According to TASK, oxygen interstitial near the heterointerface of an amorphous HfO2 film on amorphous In2O3 (1.1 Å into the amorphous In2O3 from interface 2, bonded to 2 In + 1 O at charge +2, bonded to 1 Hf + 3 In at charge -2) (remark: one site in one model; a metastable level in HSE06; the glass itself may hold the carrier; includes a wider rearrangement of the stack; the defect moves or rebonds away from this site; not converged with the cell's size; the same calculation in HSE06 missed its lab check) has a (0/-1) charge transition level above the VBM of amorphous In2O3 of 1.30 eV and a (-1/-2) charge transition level above the VBM of amorphous In2O3 of 0.57 eV.